First-principles data

HfSeO, 2D form, biaxial in-plane strain ε = +2% by rVV10 (remark: doubtful) => ionization energy 4.1 eV
CdSeMoO6, sheet, +1% biaxial strain in its plane by r²SCAN => ionization energy 8.9 eV
InSe, sheet, +4% uniaxial strain along a shortest lattice vector by GGA-PBE => ionization energy 5.4 eV
ordered InSe<sub>0.5</sub>S<sub>0.5</sub>, 2D form by r²SCAN (remark: doubtful) => ionization energy 6.5 eV
SiPH6F, sheet by r²SCAN (remark: doubtful) => ionization energy 7.3 eV
ZnCl<sub>2</sub>, 2D form, biaxial in-plane strain ε = -1% by HSE06@PBE => ionization energy 8.9 eV
Mg<sub>2</sub>SnBr<sub>6</sub>, 2D form by LDA+U => ionization energy 6.7 eV
WSeTe, sheet by HSE (remark: doubtful) => ionization energy 4.9 eV
SnSSe, 2D form, in-plane uniaxial ε = -0.75%, ⊥ shortest lattice translation by GGA-PBE (remark: doubtful) => ionization energy 6.3 eV
GaSe, 2D form, +1% uniaxial strain along the shortest lattice vector by DFT-LDA => ionization energy 5.9 eV
BN, sheet by MS2 => ionization energy 5.9 eV
MoO<sub>3</sub>, 2D form, biaxial in-plane strain ε = -1% by HSE06@PBE => ionization energy 9.5 eV
ordered SnS<sub>1.5</sub>Se<sub>0.5</sub>, 2D form by HSEsol (remark: doubtful) => ionization energy 6.8 eV
PbBrI, 2D form by GGA-PBEsol (remark: doubtful) => ionization energy 6.7 eV
GaSbSe<sub>2</sub>Te, 2D form, biaxial in-plane strain ε = +3% by GGA-PBEsol (remark: doubtful) => ionization energy 5.6 eV
SnGeHf<sub>2</sub>O<sub>6</sub>, 2D form by r²SCAN (remark: doubtful) => ionization energy 6.2 eV
SnSc2Te4, sheet by DFT-LDA => ionization energy 5.4 eV
CrOBr, 2D form, biaxial in-plane strain ε = -3% by r²SCAN => ionization energy 5.5 eV
NiAsS<sub>3</sub>, 2D form, lattice parameters set to NiPS<sub>3</sub> values by revPBE (remark: doubtful) => ionization energy 5.1 eV
ordered In<sub>0.5</sub>Ga<sub>0.5</sub>Se, 2D form, +3.2% uniaxial strain along the shortest lattice vector by r²SCAN (remark: doubtful) => ionization energy 6.1 eV
SnSb<sub>2</sub>Te<sub>4</sub>, 2D form, biaxial in-plane strain ε = +1.6% by DFT-LDA => ionization energy 5.2 eV
GeSe, 2D form, biaxial in-plane strain ε = -1.5% by GGA-PBE => ionization energy 4.7 eV
Bi<sub>2</sub>Te<sub>2</sub>Se, 2D form by PBE+D3(BJ) (remark: doubtful) => ionization energy 5.9 eV
PbI<sub>2</sub>, 2D form by r²SCAN => ionization energy 6.7 eV
ordered WS<sub>0.5</sub>Se<sub>1.5</sub>, 2D form by GGA-PBE (remark: doubtful) => ionization energy 5.1 eV
W2MoS5Se, sheet, +1% uniaxial strain along a shortest lattice vector by GGA-PBEsol (remark: doubtful) => ionization energy 5.8 eV
ordered GaSe<sub>0.25</sub>S<sub>0.75</sub>, 2D form, in-plane uniaxial ε = +1.6%, ⊥ shortest lattice translation by DFT-LDA (remark: doubtful) => ionization energy 6.4 eV
As<sub>2</sub>Te<sub>3</sub>, 2D form, +1.5% uniaxial strain along the shortest lattice vector by GGA-PBEsol => ionization energy 4.8 eV
ZrS<sub>2</sub>, 2D form, in-plane uniaxial ε = +2.4%, ⊥ shortest lattice translation by HSE06@PBE => ionization energy 6.9 eV
GaS, 2D form by PBE+D3(BJ) => ionization energy 6.3 eV
BiSb3S6, sheet by GGA-PBEsol => ionization energy 5.9 eV
ordered As<sub>2</sub>S<sub>1.5</sub>Se<sub>1.5</sub>, 2D form by PBE+D4 (remark: doubtful) => ionization energy 5.2 eV